the second intermediate in the aqueous cleavage of the Si-N bond of SiF3-NHSi(CH3)3 (a cluster model of SiCN) by water (helped by H3PO4), 3 further explicit waters, etchant at 1 mol/L, associative path; at this point: adduct by B3LYP-D4/C-PCM => d(Si–N) for the bond to the leaving group 1.906 angstrom, length of the new Si-O bond 1.668 angstrom, angle θ between the newly formed bond and the bond to the leaving group (LG) 87 °